DFT results

Q: What does HSE06 give for interstitial Ga in beta-Ga2O3 [C2/m] (in its lowest form at each charge) (remark: it may have changed its form; not checked against measurements)?
A: The (+3/+1) charge transition level above the VBM at -2% biaxial strain in the (001) plane is 3.625 eV.

Task: estimate the HSE06 result for O incorporated on the C sublattice in 4H-silicon carbide (ground-state structure at each charge state q) (remark: a charge isn't stable at this strain; not checked against measurements).
Answer: (+2/+1) charge transition level above the VBM at -2% biaxial strain in the (001) plane 2.183 eV

Q: What does HSE06 give for the H interstitial neighboring B incorporated on the Si sublattice in beta-silicon nitride [P6₃/m, hexagonal] (ground-state structure at each charge state q) (remark: the pair may not be bound; it may have changed its form; not checked against measurements)?
A: The (0/-2) charge transition level above the VBM at -2% biaxial strain in the (001) plane is 4.236 eV and the (0/-2) charge transition level above the VBM at +2% biaxial strain in the (001) plane is 4.087 eV.

Task: estimate the HSE06 result for an In vacancy in CuAu-I ordered In₀.₅Ga₀.₅As (ordered phase of the alloy, minimum-energy defect configuration at each q) (remark: it may have changed its form; not checked against measurements).
Answer: (0/-1) charge transition level above the VBM at -2% biaxial strain in the (001) plane 0.174 eV and (0/-1) charge transition level above the VBM at +2% biaxial strain in the (001) plane 0.218 eV